Calculated properties

Task: estimate the r²SCAN+rVV10 result for orthorhombic In₅As₃Se₃ (space group No. 25).
Answer: mean electron mass 0.09 m_e

Task: estimate the DFT (r2SCAN) result for orthorhombic Sm₂SiO₄Se (space group No. 57).
Answer: mean electron mass 1.40 m_e